Computed values

[DFT-r2SCAN] Ba1 O6 Sn1 W1 Zn1 (R3m): electronic permittivity by r2SCAN = 4.82
[DFT-r2SCAN] Hf1 N2 Zn1 (P3m1): electronic permittivity by r2SCAN = 7.47
[DFT-r2SCAN] pyrochlore Y2Ge2O7: electronic permittivity by r2SCAN = 4.08
[DFT-r2SCAN] Mo1 O4 Zn1 (I-4): electronic permittivity by r2SCAN = 2.39
[DFT-r2SCAN] Ir2 Mg1 S4 (Fd-3m): electronic permittivity by r2SCAN = 9.14
[DFT-r2SCAN] YGeAsO6 (P-31c): electronic permittivity by r2SCAN = 3.65
[DFT-r2SCAN] Na3BiSe3 (I-43m): electronic permittivity by r2SCAN = 4.45
[DFT-r2SCAN] Cs2 O3 Zr1 (Cmcm): electronic permittivity by r2SCAN = 3.38
[DFT-r2SCAN] Ba1 Cd1 P2 Zn1 (P3m1): electronic permittivity by r2SCAN = 10.33
[DFT-r2SCAN] ordered Mg0.125Cd0.875Te (F-43m): electronic permittivity by r2SCAN = 7.08
[DFT-r2SCAN] ordered AlSb0.25As0.75 (Pmn2_1): electronic permittivity by r2SCAN = 8.78
[DFT-r2SCAN] In1 S1 (Pbca): electronic permittivity by r2SCAN = 8.16
[DFT-r2SCAN] ordered Rb0.5K0.5Si3As3 (Pmc2_1): electronic permittivity by r2SCAN = 7.60
[DFT-r2SCAN] Ba1 O3 Se1 (Cc): electronic permittivity by r2SCAN = 3.48
[DFT-r2SCAN] YHF2 (Fm-3m): electronic permittivity by r2SCAN = 4.14
[DFT-r2SCAN] B2 K1 Nb1 O6 (R-3): electronic permittivity by r2SCAN = 3.41
[DFT-r2SCAN] InGa3Sb4 (P-43m): electronic permittivity by r2SCAN = 16.41
[DFT-r2SCAN] CsAsO3 (P21/c): electronic permittivity by r2SCAN = 2.60
[DFT-r2SCAN] Mg1 O6 Sr1 Te2 (P2_1/c): electronic permittivity by r2SCAN = 3.72
[DFT-r2SCAN] Ag2 Li1 S4 Sb1 (I-42m): electronic permittivity by r2SCAN = 6.37
[DFT-r2SCAN] La1 O6 Sb1 Si1 (P312): electronic permittivity by r2SCAN = 3.58
[DFT-r2SCAN] Au1 Bi1 O3 (Pbcm): electronic permittivity by r2SCAN = 7.01
[DFT-r2SCAN] F1 Lu1 O1 (F-43m): electronic permittivity by r2SCAN = 3.38
[DFT-r2SCAN] Al1 Ga1 O3 (R-3): electronic permittivity by r2SCAN = 3.50
[DFT-r2SCAN] As4 Bi4 O11 S1 (P-1): electronic permittivity by r2SCAN = 6.03
[DFT-r2SCAN] B2 In1 O6 Sc1 (R-3): electronic permittivity by r2SCAN = 3.54
[DFT-r2SCAN] Hg1 O2 Sr1 (R-3m): electronic permittivity by r2SCAN = 3.55
[DFT-r2SCAN] Ge1 Se3 Si1 (C2/m): electronic permittivity by r2SCAN = 7.35
[DFT-r2SCAN] Cd1 Ga4 N4 O1 (P3m1): electronic permittivity by r2SCAN = 5.64
[DFT-r2SCAN] ordered Mg0.5Zn0.5SiN2 (P2_1): electronic permittivity by r2SCAN = 4.44
[DFT-r2SCAN] CsTaF6 (R-3): electronic permittivity by r2SCAN = 2.14
[DFT-r2SCAN] Al1 Sb1 (P6_3mc): electronic permittivity by r2SCAN = 10.11 [measured: Al1 Sb1 (zincblende, F-43m): electronic permittivity = 10.24 (from refractive index)]